Simulation summary

When YPtIn$_{6}$ intermetallic (P4/mmm) is calculated with r²SCAN, the field gradient Vzz (Pt) is 2.30 ×10²¹ V/m² and the field gradient's asymmetry (Pt) is 0.00.

When the strontium platinum germanide Sr$_{2}$PtGe$_{2}$ (C2/m) is calculated with r²SCAN, the field gradient Vzz (Pt) is 14.0 ×10²¹ V/m² and the field gradient's asymmetry (Pt) is 0.02.

When LaNiIrGa2 (I-4m2) is calculated with r²SCAN, the field gradient Vzz (Ir) is -4.04 ×10²¹ V/m², the field gradient's asymmetry (Ir) is 0.00, the quadrupole coupling size (Ir) is 79.7 MHz and the highest NQR line (Ir) is 39.8 MHz.

We ran r²SCAN on ZrRuPt2 (P4/mmm) and found that its field gradient Vzz (Zr) is 0.07 ×10²¹ V/m², its field gradient's asymmetry (Zr) is 0.00, its quadrupole coupling size (Zr) is 0.294 MHz, its highest NQR line (Zr) is 0.088 MHz and its field gradient Vzz (Ru) is -3.48 ×10²¹ V/m².

When YZrIr intermetallic (Pnma) is calculated with r²SCAN, the field gradient Vzz (Ir) is 26.7 ×10²¹ V/m², the field gradient's asymmetry (Ir) is 0.45, the quadrupole coupling size (Ir) is 526 MHz and the highest NQR line (Ir) is 272 MHz.

When the lutetium cobalt iridium boride LuCoIr$_{2}$B$_{2}$ (Cmmm) is calculated with r²SCAN, the field gradient Vzz (Ir) is 21.3 ×10²¹ V/m², the field gradient's asymmetry (Ir) is 0.51, the quadrupole coupling size (Ir) is 420 MHz and the highest NQR line (Ir) is 219 MHz.

When the mercury manganese tantalum selenide Hg$_{2}$MnTa$_{2}$Se$_{6}$ (C2/m) is calculated with r2SCAN+rVV10, the field gradient Vzz (Hg) is -3.24 ×10²¹ V/m², the field gradient's asymmetry (Hg) is 0.13, the quadrupole coupling size (Hg) is 30.3 MHz, the highest NQR line (Hg) is 15.2 MHz and the field gradient's asymmetry (Mn) is 0.73.

When Ca2Pt2Au (C2/c) is calculated with r²SCAN, the field gradient Vzz (Pt) is 32.6 ×10²¹ V/m² and the field gradient's asymmetry (Pt) is 0.87.

When Ag$_{15}$AuIn$_{4}$ intermetallic (P4/mmm) is calculated with r²SCAN, the field gradient Vzz (Au) is 2.10 ×10²¹ V/m², the field gradient's asymmetry (Au) is 0.00, the quadrupole coupling size (Au) is 27.8 MHz and the highest NQR line (Au) is 13.9 MHz.

When Ba$_{4}$PdAu intermetallic (P4/mmm) is calculated with r²SCAN, the field gradient Vzz (Au) is 3.10 ×10²¹ V/m², the field gradient's asymmetry (Au) is 0.00, the quadrupole coupling size (Au) is 41.0 MHz and the highest NQR line (Au) is 20.5 MHz.

When the sodium iridium chloride NaIrCl$_{4}$ (C2/m) is calculated with r2SCAN+rVV10, the field gradient Vzz (Ir) is -22.2 ×10²¹ V/m² and the field gradient's asymmetry (Ir) is 0.23.

We ran r²SCAN on TaMoIrPt (Pmmm) and found that its field gradient Vzz (Pt) is -5.46 ×10²¹ V/m² and its field gradient's asymmetry (Pt) is 0.38.